one-shot HSE06 on r²SCAN+rVV10 orbitals and geometries run on antipolar Pbca ZrO2 (210) slab in vacuum (7 cation layers), pristine surface, indexed using lattice parameters 10.1, 5.3 and 5.1 Å (remark: not checked against measurements) finished: surface energy (mean of both faces) = 1.6 J/m2, energy relative to the bulk monoclinic (P21/c) phase = 581.6 meV per cation, energy of the crystal that it was cut from relative to the bulk monoclinic (P21/c) phase = 54.5 meV per cation
B2GP-PLYP-D3(BJ)//ωB97X-D3(BJ) run on electron-induced dipolar dissociation of gaseous Ir(O)H2 into O⁻ and IrH2⁺ (remark: not checked against measurements) finished: thermochemical threshold energy at 0 K = 12.12 eV
ωB97M-V//ωB97X-D3(BJ) run on product complex of the gas-phase ligand exchange Pt(acac)2 + Zn(C2H5)2 → Pt(C2H5)(acac) + Zn(C2H5)(acac), singlet; acac: acetylacetonate (remark: not checked against measurements) finished: enthalpy at 298 K relative to the separated reactants = -124.8 kJ/mol
r²SCAN on r²SCAN+rVV10 geometries run on adsorbate-free Ru (0001) facet, C atom (bonded to H and 2 C) of intact adsorbed pyridine, coverage = 0.99/nm2 finished: Bader charge of C (ground state) = -0.16 e, Bader charge of C (with the core hole, counting its charge) = -1.21 e, adsorbate's gain of Bader electrons with the core hole (which overstates the charge transfer) = 0.87
DD-r²SCAN run on monoclinic HfO2 (space group P21/c), Y on Hf's site, net spin 1 μB at charge 0 and 0 μB at charge -1 (remark: the same atoms are lower as another defect; the host itself traps this carrier about as well) finished: transition level above valence band (0/-1) = 0.97 eV, transition level below conduction band (0/-1) = 5.61 eV
LAK on r²SCAN geometries run on amorphous InGaZnO4 (cooled at 3 K/ps), In atom (bonded to 6 O; 3.14 Å from the defect) at interstitial H (charge -1; as a hydroxyl; nearest metals Ga at 2.4 Å, Ga at 2.4 Å, In at 2.6 Å, In at 2.7 Å and In at 2.9 Å) (remark: such values missed their lab check, which had only other elements; a learned potential made the glass; metals trap two of the electrons, and in HSE06 such forms are almost never as stable as charge +1) finished: quadrupole coupling C_Q of ¹¹⁵In = 183 MHz
r²SCAN on HSE06 geometries run on wurtzite ZnO (space group P63mc), zinc vacancy defect (Vac_Zn), charge 0, spin 1, about Cs symmetry, nucleus: O with 3 Zn at 1.89 to 1.90 Å, 3.52 Å from the atom with the most spin (remark: in a test radical the isotropic part was over 25% off the all-electron value) finished: isotropic ¹⁷O hyperfine coupling a = -4.83 MHz, axial ¹⁷O hyperfine coupling b (A∥ = a + 2b) = -4.04 MHz
harmonic transition-state theory on optB88-vdW//rev-vdW-DF2 run on loss of one Br atom from adsorbed CH3Br to the Mo(111) surface, leaving CH3* and Br* (remark: the same calculation in rev-vdW-DF2 missed its lab check on barriers) finished: log10 of the forward rate constant in s⁻¹ (200 °C) = 11.7, log10 of the forward rate constant in s⁻¹ (300 °C) = 11.9, log10 of the forward rate constant in s⁻¹ (400 °C) = 11.9, log10 of the backward rate constant in s⁻¹ (300 °C, per site at unit coverages) = -8.9, log10 of the reaction probability per collision from the gas (300 °C) = 0.0
PBE0-D4//rev-vdW-DF2 run on solid Ba(C11H21N2)2 (C11H21N2 has SMILES CC(=CC(C)=NC(C)C)[N-]C(C)C), hypothetical C2/c molecular crystal with 2 formula units in the primitive cell, packing taken from the Sr analog (remark: the same calculation in rev-vdW-DF2 missed its lab check on differences between like compounds) finished: static sublimation energy (no vibrations) = 124.2 kJ/mol, sublimation enthalpy at 298 K (estimated as the static energy minus 2RT) = 119.2 kJ/mol, D4 dispersion part of the static sublimation energy = 152.1 kJ/mol
HSE06 (relaxed in HSE06) run on H_O (one H on an O site) in amorphous In-Ga-Zn oxide with In:Ga:Zn = 2:1:2, 19 sampled electron trap sites, EF at the CBM (remark: a learned potential made the glass; not checked against measurements) finished: share of sites whose stable charge is +1 = 100 %
PBE0-D3(BJ) on r²SCAN+rVV10 geometries run on amorphous SiOCN (hydrogen content 11 at.%, cell composition Si40O40N18C10H14), reaction Si-C + HF → Si-F + H-C of one molecule with one Si-C bond, a single typical 1.84 Å bond between the attacked Si (bound to 1 O, 3 C) and the leaving C (bound to 2 H, 2 Si, angles to the bond 105°, 109°, 114°) (remark: the glass is a bond-switching model) finished: computed gap of the cell at Γ (before the molecule comes) = 6.46 eV, computed gap of the cell at Γ (with the molecule beside it, before it reacts) = 6.53 eV, computed gap of the cell at Γ (at the transition state) = 6.47 eV, computed gap of the cell at Γ (in the product) = 6.47 eV
r²SCAN on HSE06 geometries run on 4H-SiC (space group P63mc), boron–vacancy complex (B_C–Vac_C), polytype: 4H, charge: 0, electron spin: 1/2, sites: quasi-cubic C + quasi-cubic C, symmetry: ~C1 finished: net spin on all the B atoms = 0.00 electrons, net spin on all the C atoms = 0.29 electrons, net spin on all the Si atoms = 0.70 electrons
PBEsol + harmonic transition-state theory on rescaled r²SCAN geometries and vibrations run on Os (space group P63/mmc), O_i diffusion, fastest direction: [001], at 1 bar H2O and 1 bar H2, dilute limit, compound formation neglected (remark: the same calculation in r2SCAN missed its lab check on diffusivities; reaching this path from the most stable site may cost more) finished: log10 of the permeability in atoms/(m s) (100 °C) = -67.5, log10 of the permeability in atoms/(m s) (400 °C) = -28.4, log10 of the permeability in atoms/(m s) (800 °C) = -10.2
r²SCAN+rVV10 run on Si(100)-(2×1), with one H on each dimer atom, carrying the product of Mo(CO)6 → Mo(CO)5* + CO, reaction Mo(CO)5* + H2 → Mo(CO)4(H2)* + CO, 1.18 nm² cell (remark: not checked against measurements; a lower path may exist; the ligand could probably leave far faster unaided) finished: activation barrier (from the adsorbed state) = 1.53 eV, transition-state energy (relative to the separated reactants) = 1.47 eV
r²SCAN+rVV10 run on amorphous SiO2 with 4.1 OH per nm², tetrakis(ethylmethylamido)hafnium adsorbed, 1.45 nm² cell (remark: one patch of a glass that a learned potential made; the slab has a lower form) finished: change in the cell's dipole moment on adsorption (positive if its positive end points outward) = 0.72 e Å, zero-point correction to the adsorption energy = 0.09 eV, harmonic entropy of adsorption (250 °C, 1 bar) = -269 J/(mol K)
LAK on r²SCAN geometries run on In2O3 with an amorphous structure, In atom (bonded to 6 O at 2.06 to 2.45 Å), quenched structure 2, no defects (remark: such values missed their lab check, which had only other elements; a learned potential made the glass) finished: quadrupole coupling C_Q of ¹¹⁵In = -270 MHz
harmonic transition-state theory on r²SCAN+rVV10//rev-vdW-DF2 run on loss of one O atom from adsorbed WO3 to the W(110) surface, leaving WO2* and O* (remark: the same calculation in rev-vdW-DF2 missed its lab check on barriers) finished: log10 of the forward rate constant in s⁻¹ (200 °C) = 8.1, log10 of the forward rate constant in s⁻¹ (300 °C) = 8.8, log10 of the forward rate constant in s⁻¹ (400 °C) = 9.3, log10 of the backward rate constant in s⁻¹ (300 °C, per site at unit coverages) = -0.7, log10 of the reaction probability per collision from the gas (300 °C) = 0.0
r²SCAN-D4//PBE0-D3(BJ) run on gas-phase reaction [Y(SiMe3)3]2 → 2 Y(SiMe3)3 (remark: not checked against measurements) finished: dissociation enthalpy at 298 K = 376.6 kJ/mol
r²SCAN+rVV10 on rescaled r²SCAN geometries run on TiAl (space group P4/mmm), neutral aluminum vacancy defect (Vac_Al), μ_Al taken from the elemental phase (remark: not checked against measurements; run without spin, though r2SCAN would give the crystal moments) finished: defect formation energy = 3.1 eV
HSE run on As dangling bond (backed by one As, one Ga and one In) with O in place of the As near the interface of Al2O3 on As-terminated In0.5Ga0.5As(001), 0.9 Å below the upper Al2O3/As-terminated In0.5Ga0.5As(001) interface (interface 1), in the In0.5Ga0.5As (remark: one site in one model; this method missed its lab check) finished: isotropic As-75 hyperfine coupling of the atom with the most spin (charge state +1) = 188.3 MHz
HSE run on zinc-blende SiGe, vacancy–vacancy complex (Vac_Ge–Vac_Si), an ordered alloy, charge -1, spin 1/2, about C1 symmetry, nucleus: Ge with 3 Si at 2.39 to 2.41 Å, with the most spin (remark: the ground state is unsure; sensitive to the k-mesh; rough, as it's sensitive to the k-mesh; the isotropic part lacks core polarization) finished: isotropic ⁷³Ge hyperfine coupling a = -136 MHz, axial ⁷³Ge hyperfine coupling b (A∥ = a + 2b) = -17.4 MHz
r²SCAN+rVV10 on r²SCAN geometries run on bare Pt(111), one impact of a neutral 14.3 eV Xe atom, incident at 45° from the normal, on a line that passes 1.61 Å from Pt at the top and 0.84 Å from Pt at the top, slab at 0 K, at the moment of the greatest force on the projectile (remark: not checked against measurements; one trajectory, not a mean) finished: potential energy (relative to the slab at rest and the projectile far away) = 3.56 eV
rev-vdW-DF2//r²SCAN+rVV10 run on five-coordinate site of ScF3(100), reaction Sc(CO)* + 3 F* → Sc vacancy + ScF3(CO)(g) at a top Sc atom (originally bonded to 5 F), 1.62 nm² supercell (remark: not checked against measurements; the vacancy's form may be peculiar to r2SCAN+rVV10) finished: desorption energy of the etch product = 5.06 eV
r²SCAN+rVV10 run on HexSH adsorbed on bare β-Mo2N(001), undissociated, 0.69 molecules/nm² (remark: the surface is metastable, as it has a lower form; at best metastable, as a reacted form is lower in r2SCAN+rVV10) finished: net Bader charge on the adsorbate = -0.09 e, work function change on adsorption = -0.82 eV
rev-vdW-DF2 run on loss of one H atom from adsorbed CH2C(O)CHC(CH2)O to the Rh(211) surface, leaving CH2C(O)CHC(CH)O* and H* finished: C-H distance in the transition state (breaking bond) = 1.61 Å, magnitude of the transition state's imaginary frequency (rigid slab) = 810 cm-1, net Bader charge on the adsorbate in the transition state = -0.87 e, zero-point correction to the forward barrier = -0.15 eV
RPBE on rescaled r²SCAN geometries run on NbAs (space group I41md), free-standing 1.18 nm thick (001) film, 8 atomic layers, unlike faces with the top one Nb-terminated, with 8.3 Cl atoms/nm² adsorbed in an ordered layer on the top face finished: density of states at the Fermi level (per atom of the conductor) = 0.506 states/(eV atom)
r²SCAN + spin-orbit coupling + Boltzmann transport with a constant relaxation time run on CsCl-type CaHg (space group Pm-3m), r2SCAN structure (remark: the same calculation in r2SCAN missed its lab check on Hall coefficients for a constant mean free path; the mean Hall coefficient's sign depends on the scattering that is assumed) finished: ordinary weak-field Hall coefficient at 295 K (negative if electron-like) = 0.031 ×10⁻¹⁰ m³/C
optB88-vdW//rev-vdW-DF2 run on reaction ZrI3* → ZrI2* + I* on Si-terminated ZrSi2(021) (axes c < a < b) (remark: this method puts whole depositions too far uphill) finished: reaction energy (each species adsorbed separately) = -0.13 eV
PBE0-D3(BJ)//ωB97X-D3(BJ) run on electron-induced dipolar dissociation of gaseous ZrOF into F⁻ and ZrO⁺ (remark: not checked against measurements) finished: thermochemical threshold energy at 0 K = 9.76 eV
HSE06 on r²SCAN geometries run on amorphous oxide with a metal composition of In:Ga:Zn = 1:1:4, O atom (bonded to 1 In, 1 Ga and 2 Zn; 3.23 Å from the defect) at an O vacancy holding two H (charge +2; as one H on metal and a hydroxyl; the missing O was bonded to 1 Ga and 2 Zn; nearest metals Ga at 1.8 Å, Zn at 1.9 Å, Zn at 2.9 Å, Ga at 3.3 Å and Zn at 3.4 Å) (remark: such values missed their lab check; a learned potential made the glass) finished: quadrupole coupling C_Q of ¹⁷O = -3.04 MHz
ωB97M-V/SMD//B3LYP-D4 run on aqueous oxidation of the Si-H bond of SiH(SiH3)2-H (a cluster model of silicon) by H2O2 with F⁻, +3 explicit H2O, [preassociated etchant] = 1 M, stepwise oxidation (remark: this method missed its lab check) finished: Gibbs energy barrier at 25 °C (largest rise from the reactants or any minimum reached first) = 125.5 kJ/mol, log10 of the Eyring rate per bond in s⁻¹ (25 °C, 1 mol/L of preassociated etchant) = -9.2
CCSD(T)//ωB97X-D3(BJ) run on cleavage of the AsO–H bond in gas-phase As(O)H (remark: not checked against measurements) finished: bond dissociation energy at 0 K = 2.50 eV